{"compound": "L10 FePt", "space_group": "P4/mmm, #123", "method": "r2SCAN", "width of the hyperbolic range of photon energy [eV]": 0.00, "chroma C*": 3, "lightness L*": 82, "redness a*": -3, "yellowness b*": 1, "least plasma energy over polarisations [eV]": 6.75}
{"compound": "Ta9VO25", "space_group": "I-4", "method": "an optimally tuned hybrid (PBE-based)", "tuned share of exact exchange at short range [%]": 24.7, "spread of the Wannier function that it's tuned on [Å²]": 1.18}
{"compound": "ScAu2In", "space_group": "Fm-3m", "method": "r2SCAN", "density [g/cm³]": 12.02, "energy above competing phases [meV/atom]": 17, "cohesive energy [eV/atom]": 4.00, "states at Fermi level [per eV per atom]": 0.43}
{"compound": "ZnAl intermetallic", "space_group": "R-3m, #166", "system": "(10-14) surface", "method": "r²SCAN+D4", "surface energy [J/m2]": 0.87}
{"compound": "Hg4Se3S", "space_group": "P-4m2", "system": "(110) surface", "method": "r2SCAN", "surface energy [J/m2]": 0.15}
{"compound": "indium zirconium telluride InZr2Te4", "space_group": "P2/m, #10", "method": "r2SCAN", "shear modulus [GPa]": 17, "Young's modulus [GPa]": 42}
{"compound": "neodymium orthoferrite (NdFeO3)", "method": "derived from displacements and Berry phases for the dielectric response (r²SCAN+U)", "lowest polar vibration [cm⁻¹]": 169}
{"compound": "scandium gallium telluride ScGaTe3", "space_group": "Cmc21, #36", "method": "derived from AMSET without the carriers' screening of phonons (r²SCAN's bands fitted to HSE06's, with spin-orbit coupling), and from the phonons' Boltzmann equation (r²SCAN+rVV10)", "peak figure of merit with electrons at 900 K for the lattice scaled from 300 K": 1.12}
{"compound": "RhTe6Br3", "space_group": "R-3c, #167", "method": "strained cells' levels (r²SCAN, without spin-orbit coupling)", "holes' deformation potential [eV]": 2.6}
{"compound": "rubidium potassium aluminum fluoride Rb2KAlF6", "space_group": "Fm-3m, #225", "method": "r2SCAN", "bulk modulus [GPa]": 45}
{"compound": "ordered Mg0.8Zn0.2S", "space_group": "R3m, #160", "method": "Boltzmann equation in the hybrid HSE06", "share of the lattice thermal conductivity that is tunnelling between modes at 300 K by the Boltzmann equation in HSE06 [%]": 1.27, "ratio of the best direction's lattice thermal conductivity to the worst's at 300 K by the Boltzmann equation in HSE06": 2.02, "lattice thermal conductivity in its worst direction at 300 K by the Boltzmann equation in HSE06 [W/(m K)]": 9.97, "mean width of the phonons, as a share of their frequency, at 300 K by the Boltzmann equation in HSE06 [%]": 0.90, "mean lattice thermal conductivity at 300 K by the Boltzmann equation in HSE06 [W/(m K)]": 16.73, "mean lattice thermal conductivity in HSE06 at 300 K in grains of 20 nm [W/(m K)]": 5.17}
{"compound": "Cs2IrOCl5", "space_group": "Cmcm, #63", "system": "(011) surface", "method": "r2SCAN", "surface energy [J/m2]": 0.11}